Within DFT-PBEsol, BaSe2 (I4/mmm) (remark: doubtful) is found to have a mean electronic dielectric constant ε_∞ of 6.370 and a zero-frequency electronic refractive index (directional average) of 2.524. Within r²SCAN+D3(BJ), WMo₃S₂Se₆ (Cm) ((100) in-plane biaxial strain of -3%) is found to have a calculated energy band gap of 1.09 eV. Within DFT-PBE, HgPb (R-3m) (fixed HgIn cell) is found to have a N(E) within ~0.2 eV of E_F of 0.443 states/eV per atom and a mean Fermi speed of 13.06 10⁵ m/s. Within r²SCAN+D3(BJ), Tl4Ga4SSe7 (P3m1) is found to have a D_calc of 6.441 g/cm^3, a mean NN distance of 2.562 Å, a cell parameter a of 3.894 Å, a c of 33.01 Å and an avg. NN distance at the Tl site (4 neighbors) of 2.657 Å. Within optB88-vdW, Ti₃Pb (P6₃/mmc) is found to have a heat of formation of -0.05 eV atom⁻¹. Within MEAM (force field), Co₆Pd (C2/m) is found to have an average volume per atom of 11.8 Å³ per atom. GeTi₃O₈ (R3m) ((0001) in-plane biaxial strain of +3.6%) was studied in rigid-ion Morse (force field), where its E(ε) − E(0) equals 28.50 meV atom⁻¹ and its mean biaxial stress (tension positive) equals 5.516 GPa. Within PET-OMat-S (machine-learned potential), Cd₂SiGeAs₄ (I-4) is found to have an average volume per atom of 25.6 Å³ per atom. Within PET-MAD-S 1.6 (machine-learned potential), TeSe (Imma) is found to have a heat of formation of 0.14 eV atom⁻¹. Within DFT (LDA), a sheet of Nb2MoWS8 is found to have an IP of 6.16 eV. SnPtS4 (C2/m) was studied in HSE06@PBE, where its calculated energy band gap equals 1.23 eV. Within DFT (r2SCAN), Ag₂Se (Cmcm) (unrelaxed symmetry: Cmcm) is found to have an incompressibility of 30 GPa. Within DFT-PBE, ZrMnSi (Pmc21) is found to have a net spin moment of 0.00 Bohr magnetons per atom. Within DFT (LDA), SnSi₂C₃ (I-4m2) ((001) in-plane biaxial strain of -2.4%) (remark: doubtful) is found to have a reciprocal of the direction-averaged inverse hole effective mass of 0.478 m_0. Zr₃Mn₈Si (P3m1) (uniaxial strain ∥ [0001]: +1.2%) was studied in CHGNet 0.3.0 (machine-learned potential), where its average volume per atom equals 13.7 Å³ per atom. TaWSe₂Te₂ (P-6m2) (P = 4 GPa) was studied in DFT (LDA), where its N(E) within ~0.2 eV of E_F equals 0.497 states/eV per atom.